r2SCAN meta-GGA gives a (101) slab of Mg4NbPd5 in P4/mmm (film 8.7 angstroms in thickness) a work function of 3.80 eV.
DFT (PBEsol) gives a (001) slab of V3W in Cmcm (film 4.3 angstroms in thickness) a work function of 4.78 eV.
DFT (PBEsol) gives the (110) surface of Ir4Rh4Ni in I4/mmm (11.3 Å film) a work function of 5.34 eV.
HSE06 hybrid DFT predicts that the (010) surface of Ti3VC2N2 in Cm (4.5 Å film) has a work function of 3.72 eV.
vdW-DF-C09 predicts that a (100) slab of Zr2TaSi2 in P4/mbm (film 17.1 angstroms in thickness) has a work function of 3.46 eV.
r2SCAN meta-GGA gives the (010) surface of MgZrNi2 in Amm2 (6.7 Å film) a work function of 3.63 eV.
HSE12s predicts that a (100) slab of B19 TiPd (film 9.1 angstroms in thickness) has a work function of 4.07 eV.
rVV10 gives a sheet of Sb2CrS6 in C2/m (2 layers) a work function of 5.81 eV.
r2SCAN meta-GGA gives a (010) slab of CeCoC2 in Cc (film 10.4 angstroms in thickness) a work function of 2.98 eV.
r2SCAN meta-GGA predicts that a (111) slab of Rb2TaCl6 in Fm-3m (film 23.0 angstroms in thickness) has a work function of 3.32 eV.
DFT (PBEsol) predicts that a (100) slab of Nb2WTiO8 in Cmmm (film 3.4 angstroms in thickness) has a work function of 5.53 eV.
SOGGA gives a (110) slab of MnP-type PdGe (film 6.1 angstroms in thickness) a work function of 4.52 eV.
GAM gives a (10-10) slab of YNi2Ga in P63/mmc (film 10.6 angstroms in thickness) a work function of 3.42 eV.
PBEsol+SOC predicts that a (100) slab of CeNi2Ge2 in I4/mmm (film 6.1 angstroms in thickness) has a work function of 3.89 eV.
r2SCAN+D3(BJ) predicts that a 2D sheet of LaTe2S in Cmcm (layer count 1) (remark: doubtful) has a work function of 4.90 eV.
r2SCAN meta-GGA predicts that a (010) slab of La3Ni2Ge2 in Immm (film 8.6 angstroms in thickness) has a work function of 2.67 eV.
r2SCAN meta-GGA predicts that a (100) slab of IrCo in Pnma (film 9.1 angstroms in thickness) has a work function of 4.99 eV.
DFT-LDA gives a (001) slab of AgAsS in Pnma (film 5.9 angstroms in thickness) a work function of 4.82 eV.
r2SCAN meta-GGA gives a (110) slab of Hf2Pd3Ag in P4mm (film 4.8 angstroms in thickness) a work function of 4.11 eV.
MS0 gives a (110) slab of Ta2Ni5 in Ibam (film 11.0 angstroms in thickness) a work function of 4.48 eV.
HISS predicts that a (001)-oriented slab of BaIrAs2 (thickness t ≈ 11 Å (ordered-cell indices), Co substitution at the outermost Ir sites) has a work function of 3.50 eV.
r2SCAN meta-GGA predicts that a (010) slab of Au3In2Sn in P21/m (film 5.8 angstroms in thickness) has a work function of 4.35 eV.
HSE12 predicts that a (100) slab of SrMgAu5 in I-4m2 (film 7.1 angstroms in thickness) (remark: doubtful) has a work function of 4.32 eV.
DFT (PBEsol) predicts that a (001) slab of WPd12 in Im-3 (film 3.7 angstroms in thickness) has a work function of 4.89 eV.
r2SCAN meta-GGA gives a (001) slab of PtCu2 in I41/amd (film 5.6 angstroms in thickness) a work function of 5.30 eV.
DFT-LDA predicts that a (0001) slab of Ta2Co3Au2 in R-3m (film 13.3 angstroms in thickness) (remark: doubtful) has a work function of 5.40 eV.
GAM gives a neutral F vacancy in a sheet of Sc2CF2 (35-atom cell) (remark: doubtful) a work function of 3.65 eV.
r2SCAN+D3(BJ)-ATM predicts that a (11-20) slab of CaIn2Ge2 in P-3m1 (film 8.9 angstroms in thickness) (remark: doubtful) has a work function of 3.88 eV.
HISS+SOC gives the (100) surface of SrPd2Sb in Pnma (7.8 Å film) a work function of 4.17 eV.
vdW-DF gives a (11-20) slab of Na2TaVSe4 in P-6m2 (film 6.9 angstroms in thickness) a work function of 3.58 eV.
r2SCAN+D3(BJ) gives a (001) slab of Ag3Al in C2/c (film 9.4 angstroms in thickness) a work function of 4.57 eV.
r2SCAN+rVV10 predicts that a 2D sheet of CrPd2O6 in C2/m (thickness of 2 layers) has a work function of 7.70 eV.